Calculated properties

Compound  Space group  Method  Remark  Formation energy referenced to the R3m phases of Al2AsSb and Al2PSb [meV per atom]
Al6As2PSb3  Cm  GGA-PBE  doubtful: it includes the strain energy of another functional's geometry  -0.463
Al4AsPSb2  Pm  GGA-PBE  doubtful: it includes the strain energy of another functional's geometry  1.516